First-principles data

| Crystal | Symmetry | Case | Theory | Remark | E$_f$ [eV per atom] | experiment |
|---|---|---|---|---|---|---|
| tetragonal YTi$_2$S$_4$I | P4/mmm, tetragonal | - | PBEsol+SOC | doubtful: it includes the strain energy of another functional's geometry | -1.37 | - |
| Ca2SnTiO6 | P4/mmm | - | rSCAN | doubtful: it includes the strain energy of another functional's geometry | -2.89 | - |
| monoclinic Sr$_2$Bi$_2$O$_5$ | P2$_1$/c, monoclinic | - | SCAN | doubtful: it includes the strain energy of another functional's geometry | -2.10 | - |
| Ni6Al2BiSb | Pmm2 | - | PBEsol | - | -0.14 | - |
| MnCo8Ni | P3m1 | - | PET-OMat-S (machine-learned potential) | - | 0.01 | - |
| cubic iron diindium tetrasulfide | Fd$\bar{3}$m, cubic | spins ferromagnetic | PBEsol | - | -0.49 | - |
| orthorhombic Pb$_3$TeO$_6$ | Cmcm, orthorhombic | - | LAK | doubtful: it includes the strain energy of another functional's geometry | -1.27 | - |
| Ruddlesden-Popper La$_2$CoO$_4$ | I4/mmm, tetragonal | - | PBE | - | -2.64 | - |
| orthorhombic lead(II) zirconate | Amm2, orthorhombic | - | LDA | doubtful: it includes the strain energy of another functional's geometry | -2.77 | - |
| orthorhombic Co$_2$NiSi$_6$ | Immm, orthorhombic | - | PW91 | - | -0.40 | - |
| sinoite (disilicon dinitride oxide) | - | - | LDA | doubtful: it includes the strain energy of another functional's geometry | -1.91 | formation enthalpy = -925 kJ/mol (sinoite, 298.15 K) |
| rhombohedral Zn$_3$InScO$_6$ | R3m, rhombohedral | - | MACE-MPA-0+D3(BJ) (machine-learned potential) | - | -2.02 | - |
| monoclinic CSiO$_4$ | P2$_1$, monoclinic | - | PBE | - | -1.75 | - |
| rhombohedral GaAl$_3$O$_6$ | R$\bar{3}$, rhombohedral | R-3 order with 12% unlike pairs | PBEsol | doubtful: it includes the strain energy of another functional's geometry | -2.80 | - |
| LiAsI4 | C2/m | - | PBEsol+D3 | - | -1.01 | - |
| orthorhombic Sr$_2$BiNbO$_6$ | Pmm2, orthorhombic | - | PBEsol | - | -2.42 | - |